| crystal | space group | case | theory | remark | result |
|---|---|---|---|---|---|
| tetragonal SrTiO3 | I4/mcm | Cr on Ti's site, charge +1, spin 1/2, about C1 symmetry, nucleus: Sr with 12 O at 2.65 to 2.95 Å, 3.31 Å from the atom with the most spin | HSE06 | some of the distortion may be the host's own | ⁸⁷Sr quadrupolar coupling constant C_Q 7.40 MHz; asymmetry of the EFG tensor 0.80; Voronoi spin population of the atom 0.001 electrons; integrated d spin density inside the atomic PAW sphere 0.001 electrons |
| monoclinic HfO2 | - | Sr_Hf-Si_Hf complex, charge -1, spin 1/2, about C1 symmetry, nucleus: Sr with 7 O at 2.27 to 2.61 Å, part of the defect, 4.41 Å from the atom with the most spin | HSE06 | this charge is never the stable one; the sign means little, as η is near 1 | ⁸⁷Sr quadrupolar coupling constant C_Q -96.9 MHz; asymmetry of the EFG tensor 0.97 |
| HfZrO4 | Pc | W_Hf-Sr_Hf complex, polar orthorhombic phase, Hf and Zr in alternate (001) planes, charge -2, spin 1, about C1 symmetry, nucleus: Sr with 8 O at 2.26 to 3.02 Å, part of the defect, 3.71 Å from the atom with the most spin | HSE06 | - | ⁸⁷Sr quadrupolar coupling constant C_Q 45.1 MHz; asymmetry of the EFG tensor 0.89; Voronoi spin population of the atom 0.002 electrons; integrated d spin density inside the atomic PAW sphere 0.002 electrons |